Calculated properties

We ran PBE on ordered In$_{0.5}$Al$_{0.5}$As$_{0.5}$Sb$_{0.5}$ [Pmm2, #25] ((100) biaxial strain, ε = -3%) and found that its longest distance from As to its first shell of neighbours is 2.638 Å and its strain normal to the (100) plane is 2.227 %. We ran PBE on ordered In$_{0.5}$Ga$_{0.5}$P$_{0.5}$As$_{0.5}$ [Pmn2$_{1}$, #31] and found that its longest distance from As to its first shell of neighbours is 2.672 Å. We ran PBE on ordered Ta$_{0.5}$Nb$_{0.5}$As$_{0.5}$P$_{0.5}$ [Imm2, #44] ((001) biaxial strain, ε = -1%) and found that its longest distance from As to its first shell of neighbours is 2.624 Å and its strain normal to the (001) plane is 0.994 %. We ran PBE on Al$_{3}$PAs$_{2}$ [Imm2, #44] (under uniaxial strain of +2% in the [100] direction) and found that its longest distance from As to its first shell of neighbours is 2.485 Å and its mean transverse strain is -0.494 %. We ran PBEsol on BaCdAs2O7 [P-1] and found that its longest distance from As to its first shell of neighbours is 1.794 Å. We ran PBEsol on In2Ga3AsN4 [P1] and found that its longest distance from As to its first shell of neighbours is 2.515 Å. We ran PBE on ordered NbAs$_{0.5}$P$_{0.5}$ [Pc, #7] ((001) biaxial strain, ε = -0.75%) and found that its longest distance from As to its first shell of neighbours is 2.605 Å and its strain normal to the (001) plane is 0.712 %. When ordered InP$_{0.6}$As$_{0.4}$ [Cm, #8] (under uniaxial strain of -2.4% in the [010] direction) is calculated with r²SCAN, the longest distance from As to its first shell of neighbours is 2.638 Å and the mean transverse strain is 0.645 %.